DFT results

According to LDA, a Sb dopant on a Zn site (Sb_Zn) in hexagonal ZnTi2N (space group P63/mmc) (1 in 8) (remark: doubtful: it includes the strain energy of another functional's geometry) has a substitution energy of -1.52 eV.
At the r2SCAN level, a Pt dopant on a Pd site (Pt_Pd) in trigonal PdTiTe4 (space group P-3m1) (1 in 4) (remark: doubtful: it includes the strain energy of another functional's geometry) shows a substitution energy of -0.40 eV.